Simulation summary

| Crystal | Symmetry | Case | Functional | Remark | Mean in-plane stress, positive in tension [GPa] |
|---|---|---|---|---|---|
| PdAuSn₈ | C222, no. 21 | (001) biaxial strain, ε_∥ = +1.5%, ε_⊥ = 0 | GGA-PBEsol | - | 1.953 |
| ordered In₀.₇₅Ga₀.₂₅N | P6₃mc, no. 186 | (10-10) biaxial strain, ε_∥ = +2%, ε_⊥ = 0 | DFT-LDA | - | 6.648 |
| 24R-SiC | R3m | +3.6% biaxial strain in the (0001) plane, other dimensions held | DFT-LDA | - | 19.09 |
| CdHg₅S₆ | Pm, no. 6 | (001) biaxial strain, ε_∥ = -2.25%, ε_⊥ = 0 | GGA-PBE | - | -2.888 |
| HfTiO4 | P4/nbm | -2.4% biaxial strain in the (001) plane, other dimensions held | GGA-PBEsol | - | -14.38 |
| V₂GeO₄F₂ | Pnma, no. 62 | (100) biaxial strain, ε = -2% | r²SCAN | doubtful: the run may have ended in a false, metastable or unconverged electronic or spin state | -2.353 |
| Pb₄C₃Ge | P-4m2, no. 115 | (001) biaxial strain, ε = -3% | revPBE+D3(BJ) | - | -2.747 |
| Pb3Sn3S5Se | Cm | -3% biaxial strain in the (001) plane | PET-OMat-S (machine-learned potential) | - | -1.996 |
| ordered Sn₀.₅Ge₀.₅S | Cm, no. 8 | (001) biaxial strain, ε = -1.5% | r²SCAN | doubtful: it relaxed to a cell whose proportions differ from the given one's by over 8% | -0.641 |
| Sn2Si3Ge5 | I-4m2 | +2.4% biaxial strain in the (001) plane, other dimensions held | rSCAN | - | 3.545 |
| ThIr₂Si₂ | P4/nmm, no. 129 | (001) biaxial strain, ε = -1.5% | GGA-PBEsol | - | -4.830 |
| Cd₂ZnTe₃ | I-4m2, no. 119 | (001) biaxial strain, ε = -3% | GGA-PBE | - | -1.473 |
| zinc-blende GaSb | F-43m | +2.4% biaxial strain in the (110) plane, other dimensions held | revPBE | doubtful | 2.230 |
| rubidium tetrafluoroferrate(III) | P4/mmm, no. 123 | (001) biaxial strain, ε = +3% | r²SCAN | - | 4.110 |
| ordered W₀.₇₅Mo₀.₂₅O₃ | P4/mmm, no. 123 | (110) biaxial strain, ε_∥ = +2%, ε_⊥ = 0 | DFT-LDA | - | 10.67 |
| Ba₃HfTi₂O₉ | Pmm2, no. 25 | (100) biaxial strain, ε = +2.4% | GGA-PBE | - | 5.032 |
| ordered WSe₁.₂₅Te₀.₇₅ | P3m1, no. 156 | (0001) biaxial strain, ε_∥ = -3.6%, ε_⊥ = 0 | PBE+D3(BJ) | - | -9.013 |
| NbRuO₄ | Cmmm, no. 65 | (010) biaxial strain, ε = +1% | r²SCAN | - | 6.379 |
| fluorite-type cobalt disilicide | Fm-3m, no. 225 | (001) biaxial strain, ε = -1.2% | PW91 | doubtful | -2.196 |
| strontium hafnate | P4/mbm, no. 127 | (110) biaxial strain, ε = -4.5% | GGA-PBEsol | - | -21.77 |
| Cs₂TaNbO₆ | Pmm2, no. 25 | (001) biaxial strain, ε = -3.6% | r²SCAN | - | -7.351 |
| hcp copper | - | (0001) biaxial strain, ε = -1.6% | PBE+D3(BJ) | doubtful | -5.852 |
| ordered Ge₀.₅Si₀.₅O₂ | Cm, no. 8 | (100) biaxial strain, ε_∥ = -3%, ε_⊥ = 0 | rigid-ion Morse (force field) | doubtful: it relaxed to a cell whose proportions differ from the given one's by over 8% | -2.671 |
| NaPb3 | P4/mmm | -2.25% biaxial strain in the (110) plane | GGA-PBEsol | - | -1.083 |